When the aqueous half-reaction [VO2F(OH)]⁻ + H2O + e⁻ ⇌ [VOF(OH)3]²⁻ is calculated with PBE0-D3(BJ)/SMD//B3LYP-D4 with 12 explicit outer waters (remark: the method's mean absolute error on like measurements is 0.19 V), the E°_red (vs. SHE) is 0.04 V.
We ran r2SCAN+rVV10 on Er-substituted Pbca Hf0.5Zr0.5O2 (antipolar orthorhombic), Er/(all cations) = 6.25%, compensating O vacancy site fraction = 1.56% (ε_xx = ε_yy = 0% referred to the polar phase's (111) plane, this phase's own lowest-energy orientation, one SQS realization, Hf15Zr15Er2O63) and found that its crystal volume per cation-sublattice site is 33.65 Å3 and its mean of the two in-plane normal stresses (positive in tension) is 0.5 GPa.
When a free-standing (110) film of 6 cation layers cut from rutile (P42/mnm) GeO2 (2×1 cell, bare, doped with 2 La for Ge and 1 O vacancy per 36 Å² cell, dopants in the outermost cation layer) is calculated with r2SCAN on r2SCAN+rVV10 geometries (remark: the same calculation in r2SCAN+rVV10 missed its lab check), the E_seg vs. slab center (negative favors segregation) is -0.905 eV per La.
When the etch step SF6(g) → F (on 2 Au) + SF5 (on 2 Au), where the SF5 is held only through its F, with no bond from its S to the surface (SF6 breaking its S-F bond) on adsorbate-free Au(111) (in-plane supercell area: 1.16 nm2) is calculated with r2SCAN+rVV10, the ΔZPE of adsorption before reaction is 0 eV and the ZPE(product) − ZPE(separated reactants) is -0.18 eV.
When the reaction Ru(acac)2(CO)2* + O* → Ru(acac)(CO)2* + CH3C(O)2CHC(CH3)O* on Ru(10-15) (acac: acetylacetonate) is calculated with optB88-vdW//rev-vdW-DF2 (remark: this method puts whole depositions too far uphill), the energy of reaction with all species adsorbed separately is -1.55 eV.
When C on O's site next to interstitial Li in beta-Ga2O3 (C2/m) (charge 0, spin 1/2, on the O site with 4 Ga at a mean 2.01 Å, about C1 symmetry, nucleus: Ga with 5 O at 1.89 to 2.14 Å, 1 C at 2.00 Å and 1 Li at 2.27 Å, 2.0 Å from the atom with the most spin) is calculated with PBEsol on HSE06 geometries (remark: this charge is never the stable one; the isotropic part lacks core polarization), the gallium-69 contact hyperfine constant is -113 MHz and the anisotropic part (A∥ − a_iso)/2 of the ⁶⁹Ga hyperfine interaction is 2.50 MHz.
We ran r²SCAN on an O atom (bonded to 2 In and 1 Ga; 3.31 Å from the defect) at two interstitial H from a split H2 (charge 0; as one H on metal and a hydroxyl; the metals nearest to either H are Zn at 1.7 Å, In at 2.1 Å, Zn at 2.5 Å, Zn at 2.5 Å and In at 2.7 Å) in InGaZnO4 quenched into the amorphous state at 270 K ps⁻¹ (remark: not checked against measurements; a learned potential made the glass; with the core hole its sign may differ) and found that its O 1s binding energy shift in the initial-state approximation, relative to the O mean in the pristine film is -0.61 eV and its defect-induced initial-state shift in the O 1s binding energy of the same atom is -0.08 eV.
When P on C's site next to a vacancy of C in 4H-SiC (P63mc) (on the hexagonal site of C and the hexagonal site of C, net spin 1 μB at charge 0 and 0 μB at charge -1) is calculated with HISS (remark: one charge is never the lowest (negative U); such values missed their lab check), the reorganization energy in charge state 0, from the optimized geometry of charge state -1 is 0.72 eV, the S_HR in charge state 0, from the geometry of charge state -1 is 23, the effective harmonic phonon energy of the q = 0 potential energy curve in the 0/-1 configuration coordinate diagram is 29 meV, the reorganization energy in charge state -1, from the optimized geometry of charge state 0 is 0.82 eV, the S_HR in charge state -1, from the geometry of charge state 0 is 22 and the effective harmonic phonon energy of the q = -1 potential energy curve in the 0/-1 configuration coordinate diagram is 34 meV.
We ran RPBE + dilute-defect thermodynamics on MoSi2 (I4/mmm) (0.2 at.% excess Si) (remark: the same calculation in r2SCAN missed its lab check on diffusion in compounds; may not be converged with the cell's size) and found that its effective diffusion activation energy, Si vacancy mechanism, c direction, 300 °C, including vacancy formation and migration is 4.28 eV.
When a surface Ag atom (bonded to 9 Ag, and to Cl of the adsorbate; level with the adsorbate-free surface's top heavy atom; one of 3 alike) beside the adsorbed product of the step TiCl4 → TiCl3* + Cl* on clean (111) surface of silver (surface coverage 0.87 nm⁻²) is calculated with r2SCAN+rVV10 (remark: the product may have lower forms), the Ag-Ag bond length (min) is 2.84 Å, the Ag-Ag bond length (max) is 3.01 Å and the Ag–Cl bond length to the adsorbate is 2.65 Å.
When the first TS on the Ta–O cleavage pathway for F⁻ attack on the Ta2O5 model cluster TaO(OH)2-OTaO(OH)2 in aqueous solution (4 further explicit waters, etchant at 1 mol/L, a path on which the metal first binds the new group; at this point: Ta-F forms) is calculated with B3LYP-D4/C-PCM, the Ta–O(leaving group) distance is 1.958 Å, the imag. freq. (abs. value) is 71 cm^-1, the Ta-F distance (forming bond) is 3.112 Å and the entering group–reaction centre–leaving group angle is 82 degrees.
When gaseous Pt(NH2)4F2 is calculated with ωB97M-V//ωB97X-D3(BJ) (remark: spin-contaminated), the ground-state spin degeneracy 2S+1 is 1.
We ran ωB97M-V//ωB97X-D3(BJ) on the gas-phase dissociative electron attachment e⁻ + CrO2(OH)(OiPr) → CrO2(OiPr)⁻ + OH (remark: not checked against measurements; the double hybrid and the other functionals disagree) and found that its 0 K thermochemical threshold energy is 0.52 eV.
We ran HSE on Cd on Ga's site next to S on N's site in wurtzite GaN (P63mc) (in its lowest form at each charge) (remark: not checked against measurements) and found that its defect level E(+1/0) − E_v, hydrostatic strain with ΔV/V₀ = -1.5% is 0.104 eV, its defect level E(+1/0) − E_v, hydrostatic strain with ΔV/V₀ = +1.5% is 0.118 eV, its defect level E(+1/0) − E_v, (001) biaxial strain of -2% is 0.119 eV, its thermodynamic transition level (+1/0) relative to the valence band maximum, uniaxial stress along [100] giving -1% strain, energetically preferred orientation is 0.091 eV and its thermodynamic transition level (+1/0) relative to the valence band maximum, uniaxial stress along [100] giving +1% strain, energetically preferred orientation is 0.074 eV.
We ran r²SCAN on an O atom (bonded to 3 In and 1 Ga; 2.75 Å from the defect) at an O vacancy (charge +2; the missing O was bonded to 4 In; nearest metals In at 2.3 Å, In at 2.4 Å, In at 2.5 Å, In at 2.8 Å and In at 3.0 Å) in amorphous ternary oxide containing indium and gallium in a mole ratio of 2 to 1 (remark: such values missed their lab check; a learned potential made the glass) and found that its C_Q (e²qQ/h) of ¹⁷O is -2.68 MHz and its electric-field-gradient (EFG) asymmetry η is 0.57.
When a N atom occupying an O lattice site neighboring a Ta atom occupying a Hf lattice site (NO–TaHf) in monoclinic hafnium dioxide (P21/c) (charge -1, spin 1/2, on the O site with 4 Hf at a mean 2.20 Å, about C1 symmetry, nucleus: Hf with 6 O at 2.05 to 2.26 Å and 1 N at 2.12 Å, 3.34 Å from the atom with the most spin) is calculated with r2SCAN on HSE06 geometries (remark: hardly checked against measurements for such a metal; the isotropic part lacks core polarization), the A_iso(¹⁷⁷Hf) is 15.8 MHz and the ¹⁷⁷Hf dipolar HFC A_dip (A∥ = A_iso + 2A_dip) is -0.27 MHz.
When a Si vacancy decorated with H near the interface of a SiO2 overlayer on the polar faces of 4H-SiC (at a depth of 0.7 Å in 4H-SiC, measured from interface 1 between its Si face (0001) and SiO2) is calculated with r²SCAN (remark: one site in one model; includes a wider rearrangement of the stack; its rebonding leaves an atom further out short of a bond; a broken-symmetry spin state; not checked against measurements), the E_b(H) at constant q = -1 (vs. free H atom, E_b > 0 means bound) is 4.04 eV.
We ran r²SCAN on an O atom (bonded to 1 In, 1 Ga and 2 Zn; 3.21 Å from the defect) at interstitial H (charge -1; as a hydroxyl; nearest metals Zn at 2.4 Å, Zn at 2.6 Å, Ga at 2.7 Å, In at 2.7 Å and In at 3.0 Å) in amorphous 3:2:1 indium-gallium-zinc oxide (remark: not checked against measurements; a learned potential made the glass; metals trap two of the electrons, and in HSE06 such forms are almost never as stable as charge +1; includes a lasting rearrangement of the glass; without the cell's charged background, about 0.2 eV higher per unit of positive charge; with the core hole its sign may differ) and found that its O 1s binding energy shift in the initial-state approximation, relative to the O mean in the pristine film is 0.08 eV and its defect-induced initial-state shift in the O 1s binding energy of the same atom is -0.46 eV.
When polar orthorhombic (Pca21) ZrO2 with Er on 6.25% of the cation sites and compensating vacancies on 1.56% of the O sites ((111) film at +2% biaxial strain, one quasi-random Zr30Er2O63 cell, lowest unconstrained path found for polarization reversal in 32 formula units) is calculated with HSE06 on r2SCAN+rVV10 geometries (remark: not checked against measurements), the energy barrier for polarization reversal is 8.2 meV per formula unit.
We ran r2SCAN+rVV10 on a C atom (in C4H13N2Si; bonded to 3 H and N; 4.1 Å above the adsorbate-free surface's top heavy atom; one of 3 alike) of the adsorbed product of the step O-H* + SiH(NMe2)3 → O-SiH(NMe2)2* + HNMe2 on surface-hydroxylated anatase TiO2(001) (4.7 OH_t/nm²) (surface coverage 0.78 nm⁻²) (remark: the real surface's full reconstruction is left out; the product may have lower forms) and found that its minimum C–H bond length is 1.09 Å, its distance from C to its farthest bonded H neighbor is 1.10 Å and its r(C-N) is 1.45 Å.
We ran RPBE//rev-vdW-DF2 on the surface reaction Si2H6(ads) → 2 SiH3(ads) on Si-terminated NbSi2(10-12) with 3.9 N(CH3)2 per nm² coadsorbed (periodic surface cell of 1.53 square nanometres) (remark: the layer rearranges into a higher form than its reference, and a lower one may exist; an earlier saddle may be higher; the clean surface's value is doubtful) and found that its E_TS(covered) − E_TS(clean), both relative to the gas phase is 1.28 eV.
When Rh (Fm-3m) (in shear on (110) along [1-10], other stresses relaxed) is calculated with r²SCAN (remark: run without spin, though a magnetic state lies lower at the highest stress; past the first instability in r2SCAN), the effective elastic constant of the slowest sound wave at shear strain γ = 17.5% is 34.3 GPa and the effective elastic constant of the slowest sound wave at shear strain γ = 21% is -19.6 GPa.
We ran PBEsol on HSE06 geometries on a F atom occupying an O lattice site neighboring a La atom occupying a Hf lattice site (FO–LaHf) in ordered Hf0.5Zr0.5O2 (Pc) (polar orthorhombic phase, Hf and Zr in alternate (001) planes, charge +1, spin 1/2, on the O site with 1 Hf and 2 Zr at a mean 2.11 Å, about C1 symmetry, nucleus: Hf with 7 O at 2.02 to 2.27 Å, 2.1 Å from the atom with the most spin) (remark: a lower, rearranged state exists; the isotropic part lacks core polarization) and found that its A_iso(¹⁷⁷Hf) is -17.6 MHz and its ¹⁷⁷Hf dipolar HFC A_dip (A∥ = A_iso + 2A_dip) is -0.71 MHz.
We ran GGA-PBEsol on antipolar orthorhombic (Pbca) Hf0.5Zr0.5O2 with Gd on 12.5% of the cation sites and compensating vacancies on 3.12% of the O sites (clamped to the polar phase's (111) plane at -2% biaxial strain, in its own lowest orientation, one quasi-random Hf14Zr14Gd4O62 cell) (remark: not checked against measurements) and found that its smallest pseudocubic lattice constant is 5.061 Å, its intermediate pseudo-cubic cell parameter is 5.104 Å and its length of the longest pseudocubic cell edge is 5.191 Å.
When an O atom (bonded to 1 In and 2 Ga at 1.88 to 2.17 Å) in amorphous In-Ga oxide (In:Ga = 1:1) (defect-free, quenched sample 8) is calculated with HSE06 on r2SCAN geometries (remark: such values missed their lab check; a learned potential made the glass), the C_Q (e²qQ/h) of ¹⁷O is 4.67 MHz.
We ran harmonic transition-state theory on optB88-vdW//rev-vdW-DF2 on the reaction Hf(MeCp)2(NH2)* → Hf(MeCp)2(NH)* + H* on Hf/N-terminated HfN(100) (remark: the same calculation in rev-vdW-DF2 missed its lab check on barriers) and found that its log10(k_f/s⁻¹) at 200 °C is 0.5, its log10(k_f/s⁻¹) at 300 °C is 2.7 and its log10(k_f/s⁻¹) at 400 °C is 4.3.
We ran DD-PBE0 on HSE06 geometries on a B atom occupying a Si lattice site neighboring a Ti atom occupying a Hf lattice site (BSi–TiHf) in hafnon (hafnium(IV) silicate) (charge 0, spin 1/2, about Cs symmetry, nucleus: Si with 4 O at 1.61 to 1.63 Å, 3.87 Å from the atom with the most spin) (remark: a lower, rearranged state exists) and found that its N↑ − N↓ in the atom's Voronoi cell is 0.000 electrons.
When silicon–oxygen bond rupture by the combined action of HF and H3PO4 in water for the Si(CH3)2(OH)–OSiH3 cluster representing a low-k organosilicate (3 additional explicit water molecules, 1 M preassociated etchant, alternative associative pathway, not the lowest path found) is calculated with ωB97M-V/C-PCM//B3LYP-D4 (remark: this method missed its lab check), the free energy of activation ΔG_act (25 °C, max. rise from reactants or any prior minimum) is 87.2 kJ mol⁻¹.
When an O atom (neighbours Ga at 1.85 Å (which has 4 O), Zn at 2.01 Å (4 O), Zn at 2.07 Å (5 O); 3.06 Å from the defect) at an O vacancy holding one H (charge 0; as H on metal; the missing O was bonded to 1 In, 1 Ga and 1 Zn; nearest metals Zn at 2.3 Å, Ga at 2.4 Å, In at 2.6 Å, Ga at 2.9 Å and Zn at 3.1 Å) in amorphous In-Ga-Zn oxide (In:Ga:Zn = 1:4:1) is calculated with LAK on r2SCAN geometries (remark: not checked against measurements; a learned potential made the glass; this form is never the stable one in HSE06), the Fermi contact coupling A_iso of ¹⁷O is -104 MHz, the principal value of A(¹⁷O) with the smallest magnitude is -85.0 MHz, the intermediate-magnitude principal component of the oxygen-17 hyperfine interaction is -86.0 MHz and the oxygen-17 principal hyperfine parameter A of largest magnitude is -140 MHz.
When interstitial P in amorphous W2C (initially placed in the largest voids and relaxed, averaged over sites) is calculated with r²SCAN (remark: a learned potential made the glass), the Bader charge of P at its equilibrium site is -0.87 e, the V_B(P), relaxed site is 14.2 Å3, the m_P at the local minimum is 0 Bohr magnetons and the d_NN of P at its relaxed site is 2.27 Å.
When a freestanding ZrO2 membrane with (110) faces and 8 cation layers, derived from the tetragonal P42/nmc polymorph (Miller indices referred to a 3.6 × 3.6 × 5.2 Å cell, clean surface) is calculated with r2SCAN+rVV10 (remark: not checked against measurements; it may have no barrier to the lower form; only metastable), the E_rel with respect to the lowest minimum located for this film is 98 meV per cation.
We ran r2SCAN+rVV10 on wurtzite AlN co-doped with Sr (12.5% of cation sites) and Si (12.5% of cation sites) (stress-free, one Al36Sr6Si6N48 SQS, most favourable unconstrained ferroelectric reversal path identified in a cell of 48 f.u.) and found that its transition-state volume per cation is 22.87 Å3, its transition-state c/a ratio is 1.621 and its calculated band gap (at the transition state) is 2.71 eV.